Calculated properties

compound & space group & system & method & remark & result \\
\hline
monoclinic HfO$_2$ & - & hydrogen–tantalum complex (H$_{i}$–Ta$_{Hf}$), charge -1, spin 1/2, about C1 symmetry, nucleus: O with 3 Hf at 2.08 to 2.24 Å, 1 H at 2.16 Å and 1 Ta at 2.17 Å, 2.17 Å from the atom with the most spin & r2SCAN on HSE06 geometries & in a test radical the isotropic part was over 25% off the all-electron value & Fermi contact hyperfine coupling a$_{iso}$ of ¹⁷O -0.45 MHz; uniaxial hyperfine constant b of the oxygen-17 nucleus (A∥ = a + 2b) -3.17 MHz \\
amorphous Ga-Zn oxide (Ga:Zn = 5:1) & - & O atom (bonded to 2 Ga and 1 Zn; 3.65 Å from the defect) at interstitial H (charge -1; as H on metal; nearest metals Zn at 1.7 Å, Ga at 1.7 Å, Ga at 2.6 Å, Ga at 2.6 Å and Ga at 3.3 Å) & LAK on r2SCAN geometries & such values missed their lab check; a learned potential made the glass; usually not the lowest form at this charge & ¹⁷O C_Q 4.81 MHz \\
amorphous Ga$_2$O$_3$ & - & O atom (bonded to 3 Ga; 2.78 Å from the defect) at an O vacancy (charge 0; the missing O was bonded to 3 Ga; nearest metals Ga at 1.4 Å, Ga at 1.6 Å, Ga at 2.3 Å, Ga at 3.1 Å and Ga at 3.6 Å) & LAK on r2SCAN geometries & such values missed their lab check; a learned potential made the glass & ¹⁷O C_Q 4.63 MHz \\
HfO$_2$ + 6.25 at.% Sr + 6.25 at.% Mo (cation basis), orthorhombic Pbca, antipolar & - & fully relaxed, single Hf$_{28}$Sr$_2$Mo$_2$O$_{64}$ SQS & r2SCAN+rVV10 & - & mean net Bader charge of Sr 1.59 e; mean net Bader charge of Hf 2.73 e; mean net Bader charge of Mo 2.85 e; mean net Bader charge of O -1.33 e \\
amorphous InGaZnO_x (In/Ga/Zn molar ratio 2/1/3) & - & 12 O atoms (those within 4 Å of the defect) at an O vacancy (charge +2; the missing O was bonded to 3 In and 1 Zn; nearest metals In at 2.3 Å, In at 2.3 Å, In at 2.4 Å, Zn at 2.8 Å and Zn at 3.3 Å) & DFT-r2SCAN & not checked against measurements; a learned potential made the glass; without the cell's charged background, about 0.2 eV higher per unit of positive charge & mean O 1s ΔBE (initial state, same atoms, defective minus defect-free) 0.14 eV \\
amorphous InGaZnO_x (In/Ga/Zn molar ratio 3/1/1) & - & O atom (bonded to 2 In and 2 Zn; 2.36 Å from the defect) at an O vacancy holding one H (charge -1; as H on metal; the missing O was bonded to 2 In and 2 Zn; nearest metals Zn at 1.7 Å, In at 1.9 Å, Zn at 2.2 Å, In at 2.4 Å and Zn at 3.3 Å) & HSE06 on r2SCAN geometries & such values missed their lab check; a learned potential made the glass; it may ionize in a larger cell; metals trap two of the electrons, and in HSE06 such forms are almost never as stable as charge +1 & ¹⁷O C_Q 1.61 MHz \\
bare AlN(10-10) & - & Si atom (bonded to H and 3 Cl, and to N of the surface) of intact adsorbed SiHCl3, coverage 1.08 per nm² & PBEsol ΔSCF on r2SCAN+rVV10 geometries & its lab check passed, but had no case like this; partly dissociated, with a bond stretched by over 18%; at best metastable, as a reacted form is lower & Si 2p3/2 core ionization energy (relative to the vacuum level of the surface with no adsorbate, calibrated using one experimental peak) 107.78 eV \\
cubic CaF$_2$ & - & hydrogen–lanthanum complex (H$_{i}$–La$_{Ca}$), lowest-energy structure taken separately for each charge & DD-r2SCAN & not checked against measurements & lowest principal elastic dipole moment at charge 0 (positive sign: defect expands the lattice) 6.6 eV; second-largest principal component of the elastic dipole tensor for charge state 0 (positive if the defect expands the lattice) 8.4 eV; elastic dipole tensor, max. principal value (q = 0, > 0 for expansion) 8.4 eV \\
(111) surface of germanium with every outermost atom terminated by a single hydrogen atom & - & etch step Br2(g) → Br (on a further Ge) + Br (on the site's own Ge), with the surface's Ge-Ge and Ge-Ge (the named bond) parted, and Ge-H formed (the first reaction of Br2 near the Ge-Ge back bond of (*Ge)3GeH), supercell cross-section 1.25 nm² & rev-vdW-DF2//r2SCAN+rVV10 & r2SCAN+rVV10 missed its lab check on barriers; a lower path may exist; another bond may react more easily & activation energy from the adsorbed state 0.63 eV; TS energy relative to isolated reactants 0.16 eV; E$_a$,rev 0.82 eV; largest energy rise from any state to a later one on the reaction profile (overall barrier) 0.63 eV \\
an O vacancy near the interface of amorphous Al2O3 on SnO(001) & - & 2.8 Å into the SnO from interface 2, at a site bonded to 4 Sn & HSE06+D3(BJ) & one site in one model; this method missed its lab check & isotropic 119Sn hyperfine splitting constant of the atom bearing the most spin density, in the +1 charge state 204.2 MHz \\
hydroxylated wurtzite ZnO(0001), with 5.6 bridging OH per nm² & - & Ta atom (in C8H24N4Ta; bonded to 4 N, and to 2 O of the surface) of the adsorbed product of the step O-H* + Ta(NMe2)5 → O-Ta(NMe2)4* + HNMe2, coverage 0.92 per nm² & PBEsol ΔSCF on r2SCAN+rVV10 geometries & its lab check passed, but had no case like this; the slab has an unscreened polarization field; the slab's own field lowers the top's lines by roughly 0.2 eV against the substrate's; its calibration, in a metal, may not carry over; the product may have lower forms; less sure for a transition metal in a compound & Ta 4f7/2 core ionization energy (relative to the vacuum level of the surface with no adsorbate, calibrated using one experimental peak) 27.13 eV \\
OH⁻ attack on the Si-O bond of Si(OH)$_3$-OH in water & - & 6 additional explicit H₂O, etchant at 1 mol L⁻¹, associative reaction path & PBE0-D3(BJ)/SMD//B3LYP-D4 & this method missed its lab check & G$_{rel}$ of the reactant complex (RC) at 25 °C, with the infinitely separated reactants set to zero -21.2 kJ mol⁻¹; free energy of TS1 (Si–O formation with H transfer) relative to the isolated reactants at 25 °C 36.9 kJ mol⁻¹; ΔG(separated reactants → intermediate adduct) at 25 °C 9.1 kJ mol⁻¹; Gibbs energy of the Si–O cleavage/H-transfer transition state TS2 at 25 °C relative to the reactants at infinite separation 41.1 kJ mol⁻¹; ΔG of the product complex vs. separated reactants (25 °C) -21.5 kJ mol⁻¹ \\
protonolysis channel of the gas-phase Ga(CH$_3$)$_3$ + (CH$_3$)$_3$CNH$_2$ reaction leading to Ga((CH$_3$)$_3$CNH)(CH$_3$)$_2$ + CH$_4$ & - & - & PW6B95-D3(BJ)//ωB97X-D3(BJ) & - & ΔH of reaction at 298 K -67.8 kJ mol⁻¹ \\
oxygen vacancy near the Si$_4$O$_5$N$_2$/Si(001) interface & - & 4.8 Å from interface 2 in a-Si$_4$O$_5$N$_2$, coordinated by 2 Si & DFT-r2SCAN & one site in one model; the carrier is trapped on other atoms nearby; its rebonding leaves an atom further out short of a bond; not converged with the cell's size; the same calculation in HSE06 missed its lab check & effective correlation energy U for defect charge q = +1 -0.82 eV \\
bixbyite In$_2$O$_3$ & No. 206 & magnesium–germanium complex (MgIn–GeIn), charge +1, spin 1/2, on the In site with 6 O at a mean 2.18 Å and the In site with 6 O at a mean 2.19 Å, about C1 symmetry, nucleus: O with 1 Mg at 2.12 Å and 2 In at 2.29 to 2.32 Å, with the most spin & PBEsol on HSE06 geometries & a lower, rearranged state exists & Fermi contact hyperfine coupling a$_{iso}$ of ¹⁷O -27.1 MHz; uniaxial hyperfine constant b of the oxygen-17 nucleus (A∥ = a + 2b) -80.8 MHz; C$_Q$(¹⁷O) -8.54 MHz; spin density integrated over the atom's Voronoi cell 0.552 electrons \\
cubic diamond (C) & - & magnesium–boron complex (MgC–BC), charge 0, spin 1/2, about Cs symmetry, nucleus: B with 3 C at 1.52 Å and 1 Mg at 1.88 Å, part of the defect, 3.24 Å from the atom with the most spin & r2SCAN on HSE06 geometries & in a test radical the isotropic part was over 25% off the all-electron value & isotropic component of the boron-11 hyperfine interaction -5.15 MHz; b(¹¹B) (A∥ = a + 2b) 0.57 MHz \\
gas-phase conversion of TaBr$_3$Cl$_2$ to TaBr$_2$Cl$_3$ via protonolysis by HCl with release of HBr & - & - & PW6B95-D3(BJ)//ωB97X-D3(BJ) & the same calculation in ωB97M-V missed its lab check on transition metals' reaction enthalpies & ΔH of reaction at 298 K -0.3 kJ mol⁻¹ \\
(2×2)-O/Ru(0001), 0.25 ML in hcp hollow sites & - & band of the C-H stretch of CH3 bonded to N (the highest in wavenumber of 4 such; one mode per cell) at the reacting site after the step Hf(NMe2)4 → Hf(NMe2)3* + NMe2*, supercell cross-section 1.0 nm² & DFT-PBEsol & not checked against measurements; the product may have lower forms & surface-normal component of the infrared intensity per cell 0.2 km/mol \\
polar orthorhombic (Pca21) HfO2 with Al on 6.25% of the cation sites and Nb on 6.25% of the cation sites & - & (001) film at 0% biaxial strain, one quasi-random Hf28Al2Nb2O64 cell, lowest unconstrained path found for polarization reversal in 32 formula units & HSE06 on r2SCAN+rVV10 geometries & - & theoretical band gap (at the transition state) 4.81 eV \\
amorphous InGaZnO_x (In/Ga/Zn molar ratio 1/1/2) & - & O atom (neighbours Zn at 1.90 Å (which has 4 O), Zn at 1.93 Å (4 O), In at 2.14 Å (5 O)), quenched sample no. 5, free of defects, convolved with a 1 eV broadening function, energies calibrated on the observed peak of ZnO & LAK with a full core hole on r2SCAN geometries & not checked against measurements; a learned potential made the glass & O K-edge XAS peak cross-section (1st of 2 peaks) 0.79 Mb; O K-edge XANES peak height (absolute cross section, 2nd of 2 peaks) 0.92 Mb \\
H-covered Si(001)-(2×1) with rebonded SB step edges, apart from the reacting sites & - & reaction Br* + H* → HBr(g) (recombinative desorption) at the two atoms of the upper terrace's last dimer (Si-Br and Si-H), periodic surface cell, 4.73 nm² & HSE06-D3(BJ)//r2SCAN+rVV10 with a CCSD(T) cluster correction & not checked against measurements; a structure isn't fully relaxed & reaction energy ΔE$_r$ to the isolated products 2.92 eV \\
fragmentation of surface-bound CH$_3$C(CH$_3$)NCCH$_2$ into CH$_3$CCH$_3$ and CH$_2$CN adsorbates on NiSi(010) (Ni and Si in the terminating layer, unit cell edges b < a < c) & - & - & optB88-vdW//rev-vdW-DF2 & not checked against measurements & reaction energy with each species adsorbed separately -0.22 eV \\
monoclinic ZrO$_2$ & No. 14 & substitutional carbon impurity at the oxygen site (CO), on O bonded to 3 Zr at 2.09 Å on average, magnetization 0 μB per cell at charge +4 and 1 μB per cell at charge +3 & DD-r2SCAN & it has rearranged away from the named sites; such values missed their lab check & PL band width W(0 K) for electron capture by the +4 state 0.58 eV \\
α-Al$_2$O$_3$ & - & vacancy–zinc complex (VAl–ZnAl), lowest-energy structure taken separately for each charge & DFT-r2SCAN & the spin is unsure; not checked against measurements & (1−/2−) double acceptor level above the valence band 1.17 eV; pressure dependence of the (-1/-2) level above E$_V$, d(E$_T$ − E$_V$)/dP 6 meV/GPa; pressure coefficient of E$_C$ − ε(-1/-2) 44 meV/GPa \\